Calculated properties

* WN in the amorphous state, NM calculation, pair cutoffs ri + rj + 0.45 Å from covalent radii: r²SCAN (remark: a learned potential made the glass) mean number of tungsten atoms coordinating each nitrogen atom 4.36, mean number of nitrogen atoms coordinating each tungsten atom 4.36, mean number of tungsten atoms coordinating each W atom 9.13